Compound  Symmetry  Method  Result  experimental value
half-Heusler TiNiGe  -  DFT (PBEsol)  G$_{VRH}$ 91.02 GPa; VRH-averaged elastic modulus E 229.8 GPa; c$_{11}$ 266.3 GPa; c$_{12}$ 108.5 GPa; c$_{44}$ 100.1 GPa; maximum phonon frequency at Γ (simulation cell) 300.5 cm-1  -
tetragonal Sc$_{2}$RhAu  P4/mmm, No. 123  MACE-MPA-0 (machine-learned potential)  G$_{VRH}$ 38.33 GPa; VRH-averaged elastic modulus E 102.0 GPa; c$_{11}$ 148.0 GPa; c$_{12}$ 76.91 GPa; c$_{13}$ 80.30 GPa; c$_{33}$ 135.6 GPa  -
BaBi  P-6m2  DFT (PBEsol)  G$_{VRH}$ 13.50 GPa; VRH-averaged elastic modulus E 34.98 GPa; c$_{11}$ 44.95 GPa; c$_{12}$ 27.86 GPa; c$_{13}$ 14.05 GPa; c$_{33}$ 54.80 GPa  -
trigonal NaLiV$_{2}$S$_{4}$  P$\bar{3}$m1, No. 164  PET-OMAD-S (machine-learned potential)  G$_{VRH}$ 53.59 GPa; VRH-averaged elastic modulus E 132.2 GPa; c$_{11}$ 173.5 GPa; c$_{12}$ 55.51 GPa; c$_{13}$ 38.35 GPa; c$_{33}$ 140.6 GPa  -
tetragonal Mg$_{3}$CdO$_{4}$  P4/nmm, No. 129  SevenNet-0 (machine-learned potential)  G$_{VRH}$ 68.16 GPa; VRH-averaged elastic modulus E 178.4 GPa; c$_{11}$ 270.4 GPa; c$_{12}$ 101.9 GPa; c$_{13}$ 110.4 GPa; c$_{33}$ 217.4 GPa  -
Hf2GeSiO8  C2/m  SevenNet-0+D3(BJ) (machine-learned potential)  G$_{VRH}$ 116.1 GPa; VRH-averaged elastic modulus E 299.6 GPa; ν (Hill average) 0.290; polycrystalline longitudinal sound velocity 7.160 km/s; v$_{t}$ (polycrystal) 3.895 km/s; elastic Debye temperature θ$_{D}$ 589.1 K  -
trigonal W$_{2}$VSi$_{2}$C$_{5}$  P3m1, No. 156  PET-MAD-S 1.6 (machine-learned potential)  G$_{VRH}$ 92.63 GPa; VRH-averaged elastic modulus E 245.0 GPa; c$_{11}$ 356.8 GPa; c$_{12}$ 140.4 GPa; c$_{13}$ 156.0 GPa; c$_{33}$ 475.7 GPa  -
ZnPbP2  I-42d  PET-MAD-S 1.6 (machine-learned potential)  G$_{VRH}$ 32.29 GPa; VRH-averaged elastic modulus E 82.98 GPa; c$_{11}$ 91.88 GPa; c$_{12}$ 49.58 GPa; c$_{13}$ 50.67 GPa; c$_{33}$ 92.83 GPa  -
trigonal MoNi$_{2}$P$_{2}$  P$\bar{3}$m1, No. 164  DFT (PBEsol)  G$_{VRH}$ 70.77 GPa; VRH-averaged elastic modulus E 191.3 GPa; c$_{11}$ 317.8 GPa; c$_{12}$ 173.9 GPa; c$_{13}$ 162.1 GPa; c$_{33}$ 298.4 GPa  -
MoP  P-6m2  PET-OMAD-S (machine-learned potential)  G$_{VRH}$ 111.8 GPa; VRH-averaged elastic modulus E 286.5 GPa; c$_{11}$ 301.5 GPa; c$_{12}$ 126.3 GPa; c$_{13}$ 185.7 GPa; c$_{33}$ 427.4 GPa  -
tetragonal AgZn$_{2}$BO$_{4}$  I$\bar{4}$2m, No. 121  PET-OMat-S (machine-learned potential)  G$_{VRH}$ 45.25 GPa; VRH-averaged elastic modulus E 122.8 GPa; c$_{11}$ 212.1 GPa; c$_{12}$ 134.5 GPa; c$_{13}$ 120.7 GPa; c$_{33}$ 149.4 GPa  -
In2GaAlSb4  P-4m2  PET-OMAD-S (machine-learned potential)  G$_{VRH}$ 23.27 GPa; VRH-averaged elastic modulus E 59.41 GPa; c$_{11}$ 80.93 GPa; c$_{12}$ 16.97 GPa; c$_{13}$ 34.39 GPa; c$_{33}$ 65.26 GPa  -
monoclinic In$_{2}$TeS$_{4}$  C2/m, No. 12  PET-MAD-S 1.6+D3(BJ) (machine-learned potential)  G$_{VRH}$ 12.59 GPa; VRH-averaged elastic modulus E 31.67 GPa; ν (Hill average) 0.258  -
hexagonal Hf$_{2}$CP  P6$_{3}$/mmc, No. 194  MACE-MPA-0 (machine-learned potential)  G$_{VRH}$ 111.4 GPa; VRH-averaged elastic modulus E 278.5 GPa; c$_{11}$ 303.3 GPa; c$_{12}$ 111.0 GPa; c$_{13}$ 125.0 GPa; c$_{33}$ 344.7 GPa  -
TiZnIn2  P4/mmm  PET-OMAD-S (machine-learned potential)  G$_{VRH}$ 42.18 GPa; VRH-averaged elastic modulus E 109.3 GPa; c$_{11}$ 136.9 GPa; c$_{12}$ 65.83 GPa; c$_{13}$ 64.89 GPa; c$_{33}$ 140.0 GPa  -
trigonal Ga$_{6}$As$_{5}$Sb  P3m1, No. 156  PET-MAD-S 1.6 (machine-learned potential)  G$_{VRH}$ 38.27 GPa; VRH-averaged elastic modulus E 94.93 GPa; c$_{11}$ 115.5 GPa; c$_{12}$ 39.53 GPa; c$_{13}$ 25.23 GPa; c$_{33}$ 137.8 GPa  -
tetragonal ReAlPb  I4mm, No. 107  PET-OMat-S (machine-learned potential)  G$_{VRH}$ 80.58 GPa; VRH-averaged elastic modulus E 196.0 GPa; c$_{11}$ 243.4 GPa; c$_{12}$ 92.86 GPa; c$_{13}$ 62.24 GPa; c$_{33}$ 152.0 GPa  -
scheelite-type ScVO$_{4}$  -  DFT (PBEsol)  G$_{VRH}$ 38.68 GPa; VRH-averaged elastic modulus E 108.0 GPa; c$_{11}$ 299.1 GPa; c$_{12}$ 147.5 GPa; c$_{13}$ 111.0 GPa; c$_{33}$ 235.4 GPa  -
tetragonal Zr$_{3}$RuCd$_{2}$  P4/mmm, No. 123  PET-OMat-S (machine-learned potential)  G$_{VRH}$ 25.17 GPa; VRH-averaged elastic modulus E 69.76 GPa; c$_{11}$ 142.8 GPa; c$_{12}$ 89.08 GPa; c$_{13}$ 87.92 GPa; c$_{33}$ 110.8 GPa  -
tetragonal Sn$_{2}$GeSi$_{5}$  P$\bar{4}$2m, No. 111  DFT (PBEsol)  G$_{VRH}$ 45.93 GPa; VRH-averaged elastic modulus E 113.8 GPa; c$_{11}$ 117.5 GPa; c$_{12}$ 49.82 GPa; c$_{13}$ 50.11 GPa; c$_{33}$ 119.5 GPa  -
tetragonal Zr$_{2}$N$_{2}$O  I4/mmm, No. 139  vdW-DF3-opt1  G$_{VRH}$ 37.47 GPa; VRH-averaged elastic modulus E 104.0 GPa; c$_{11}$ 186.2 GPa; c$_{12}$ 131.8 GPa; c$_{13}$ 126.7 GPa  -
tetragonal Ag$_{2}$HgSiTe$_{4}$  I$\bar{4}$2m, No. 121  DFT (PBEsol)  G$_{VRH}$ 14.57 GPa; VRH-averaged elastic modulus E 39.72 GPa; c$_{11}$ 60.86 GPa; c$_{12}$ 41.18 GPa; c$_{13}$ 43.17 GPa; c$_{33}$ 58.81 GPa  -
hexagonal Ta$_{3}$NbN$_{4}$  P$\bar{6}$m2, No. 187  PET-MAD-S 1.6 (machine-learned potential)  G$_{VRH}$ 221.0 GPa; VRH-averaged elastic modulus E 521.3 GPa; c$_{11}$ 547.7 GPa; c$_{12}$ 141.6 GPa; c$_{13}$ 89.18 GPa; c$_{33}$ 712.6 GPa  -
orthorhombic NbMo  Amm2, No. 38  SevenNet-0 (machine-learned potential)  G$_{VRH}$ 33.64 GPa; VRH-averaged elastic modulus E 95.99 GPa; ν (Hill average) 0.427; polycrystalline longitudinal sound velocity 5.348 km/s; v$_{t}$ (polycrystal) 1.911 km/s; elastic Debye temperature θ$_{D}$ 251.3 K  Nb0.5Mo0.5 (alloy, bcc, Im-3m): Debye temperature = 380 K (calorimetric)
CuAu-ordered CuInS$_{2}$  -  DFT (PBEsol)  G$_{VRH}$ 26.38 GPa; VRH-averaged elastic modulus E 70.97 GPa; c$_{11}$ 124.2 GPa; c$_{12}$ 41.62 GPa; c$_{13}$ 64.94 GPa; c$_{33}$ 96.64 GPa  -
VSn3O8  Immm  MACE-MPA-0 (machine-learned potential)  G$_{VRH}$ 77.46 GPa; VRH-averaged elastic modulus E 203.3 GPa; maximum phonon frequency at Γ (simulation cell) 714.6 cm-1; ν (Hill average) 0.312; polycrystalline longitudinal sound velocity 6.780 km/s; v$_{t}$ (polycrystal) 3.542 km/s  -
orthorhombic BaTi$_{2}$N$_{3}$  Immm, No. 71  MACE-MPA-0 (machine-learned potential)  G$_{VRH}$ 64.95 GPa; VRH-averaged elastic modulus E 169.8 GPa; ν (Hill average) 0.307; polycrystalline longitudinal sound velocity 6.496 km/s; v$_{t}$ (polycrystal) 3.427 km/s; elastic Debye temperature θ$_{D}$ 475.9 K  -
tetragonal GdPt$_{5}$Al$_{2}$  I4/mmm, No. 139  PET-OMat-S (machine-learned potential)  G$_{VRH}$ 66.23 GPa; VRH-averaged elastic modulus E 175.4 GPa; c$_{11}$ 236.5 GPa; c$_{12}$ 126.4 GPa; c$_{13}$ 136.7 GPa; c$_{33}$ 227.2 GPa  -
orthorhombic Ir$_{2}$CuPtAl$_{4}$  C222, No. 21  PET-OMAD-S (machine-learned potential)  G$_{VRH}$ 88.44 GPa; VRH-averaged elastic modulus E 229.2 GPa; maximum phonon frequency at Γ (simulation cell) 475.6 cm-1; ΔH$_{mix}$ relative to IrCuAl$_{2}$ (Cmme) and IrPtAl$_{2}$ (Cmme) -26.32 meV per atom; ν (Hill average) 0.296; polycrystalline longitudinal sound velocity 5.172 km/s  -
trigonal MgLaAlPb$_{2}$  P3m1, No. 156  PET-OMat-S (machine-learned potential)  G$_{VRH}$ 17.25 GPa; VRH-averaged elastic modulus E 45.70 GPa; c$_{11}$ 71.30 GPa; c$_{12}$ 25.55 GPa; c$_{13}$ 32.69 GPa; c$_{33}$ 67.27 GPa  -
orthorhombic ScInN$_{2}$  Amm2, No. 38  PET-OMAD-S (machine-learned potential)  G$_{VRH}$ 112.3 GPa; VRH-averaged elastic modulus E 279.0 GPa; ν (Hill average) 0.242; polycrystalline longitudinal sound velocity 7.097 km/s; v$_{t}$ (polycrystal) 4.139 km/s; elastic Debye temperature θ$_{D}$ 598.8 K  -
orthorhombic SnGe$_{3}$Si  Imm2, No. 44  PET-OMAD-S (machine-learned potential)  G$_{VRH}$ 30.96 GPa; VRH-averaged elastic modulus E 79.49 GPa; ν (Hill average) 0.284; Vickers hardness predicted by an empirical model 4.675 GPa; polycrystalline longitudinal sound velocity 4.537 km/s; v$_{t}$ (polycrystal) 2.493 km/s  -